Computed values

Task: estimate the transition-state theory on r2SCAN-D4//PBE0-D3(BJ) result for the gas-phase reaction SiHMe(OEt)2 + HF → SiMeF(OEt)2 + H2 (remark: not checked against measurements; the barrier from the reactants' complex may be much higher).
Answer: log10 of the rate per molecule in s⁻¹ under 100 Pa of the co-reactant (200 °C) -6.4, log10 of the rate per molecule in s⁻¹ under 100 Pa of the co-reactant (300 °C) -4.9 and log10 of the rate per molecule in s⁻¹ under 100 Pa of the co-reactant (400 °C) -3.8